compound	system	functional	remark	result
ZnMe2 adsorbed on fluorinated α-Al2O3(0001), with 15.3 bridging F per nm²	coverage 0.73 per nm², intact	ωB97M-V//r2SCAN+rVV10	not checked against measurements	adsorption energy (negative if bound) -0.30 eV
Rh(acac)(CO)2 on Rh(211)	acac: acetylacetonate	RPBE//rev-vdW-DF2	the same calculation in rev-vdW-DF2 missed its lab check; some starts fell apart, so it may be short-lived	adsorption energy (negative if bound) -1.68 eV; formation energy (against Rh(s), CH4(g), H2O(g) and H2(g)) 8.72 eV
CH3C(CH3)O adspecies on the Al termination of Al3Ti(110)	-	rev-vdW-DF2	this method missed its lab check	adsorption energy (negative if bound) -1.19 eV; formation energy (against CH4(g), H2O(g) and H2(g)) 1.67 eV
Hf(OiPr)4 adsorbed on Mo(110), with half a layer of O in threefold hollows (2×1)	coverage 0.55 per nm², intact	rev-vdW-DF2	not checked against measurements; counts from the monomer, though the vapour can be largely dimers	adsorption energy (negative if bound) -2.64 eV